DFT results

[r²SCAN+rVV10] β-Si3N4(0001) surface terminated with 6.0 NH2 and 6.0 NH per nm², band of the wag of NH2 bonded to Hf and Si (one mode per cell) at the reacting site after the step N-H* + Hf(NMe2)4 → N-Hf(NMe2)3* + HNMe2, cell area 1.5 nm² (remark: not checked against measurements; the product may have lower forms): infrared intensity I⊥ (per cell, field perpendicular to the surface plane) = 32 km/mol
[rev-vdW-DF2] OH-covered monoclinic HfO2(-111) (2.3 terminal OH nm⁻², 2.3 bridging OH nm⁻²), band of the O-H stretch of OH bonded to two Hf (one mode per cell) at the reacting site after the step OH* + CF3COOH → O2CCF3* + H2O, cell area 1.3 nm² (remark: not checked against measurements; the product may have lower forms): infrared intensity I⊥ (per cell, field perpendicular to the surface plane) = 22 km/mol
[PBEsol] Si(110) covered with hydrogen except at the reacting site, band of the bend of SiH bonded to Ge (mixed with the bend of SiH bonded to three Si; one mode per cell) at the reacting site after the step SiH3* → SiH* + H2(g) (at two bonded surface atoms (Ge-SiH3 and Ge-H)), cell area 1.3 nm² (remark: not checked against measurements; the product may have lower forms; rough, from few k-points): IR band intensity per simulation cell (sum over both field directions parallel to the surface) = 110 km/mol
[rev-vdW-DF2] OH-terminated α-cristobalite SiO2(101) with 4.9 single Si-OH groups per nm², band of the O-H stretch of OH bonded to Hf and Si (one mode per cell) at the reacting site after the step O-HfCl3* + NH3 → O-HfCl2(NH2)* + HCl (earlier: HfCl4 binds at O-H and loses Cl as HCl), cell area 1.6 nm² (remark: not checked against measurements; the product may have lower forms): infrared intensity I⊥ (per cell, field perpendicular to the surface plane) = 9.5 km/mol
[PBEsol] hydroxylated bixbyite-type In2O3(111) (3.4 bridging OH nm⁻²), band of the bend of OH bonded to three In (the higher in wavenumber of 2 such; 3 modes per cell) at the reacting site before the step O-H* + HfCl4 → O-HfCl3* + HCl, cell area 1.8 nm² (remark: not checked against measurements; rough, from few k-points): IR band intensity per simulation cell (sum over both field directions parallel to the surface) = 300 km/mol
[r²SCAN+rVV10] bare AlN(10-10), band of the antisymmetric Al-N stretch of N bonded to three Al and Si (mixed with the skeletal bend at Al bonded to four N; one mode per cell) at the reacting site after the step SiMe3(NMe2) → SiMe3* + NMe2*, cell area 0.9 nm² (remark: not checked against measurements; the product may have lower forms): infrared intensity I⊥ (per cell, field perpendicular to the surface plane) = 0.0 km/mol
[PBEsol] clean Si0.25Ge0.75(001)-2×1, band of the umbrella of GeH3 bonded to Si (one mode per cell) at the reacting site after the step GeH4(g) → GeH3* + H* (at the two atoms of one dimer (bare Si and bare Si)), 2.5 nm² cell (remark: not checked against measurements; the product may have lower forms; rough, from few k-points): IR band intensity per simulation cell (sum over both field directions parallel to the surface) = 140 km/mol
[r²SCAN+rVV10] Ge(110) covered with hydrogen except at the reacting site, band of the symmetric C-H stretch of CH3 bonded to Si (one mode per cell) at the reacting site after the step SiH3CH3(g) → SiH2CH3* + H* (at two bonded surface atoms (bare Ge and bare Ge)), cell area 1.4 nm² (remark: not checked against measurements; this method's intensities are noisy on Si and Ge, and weak ones by twofold or more; the product may have lower forms): infrared intensity I⊥ (per cell, field perpendicular to the surface plane) = 1.7 km/mol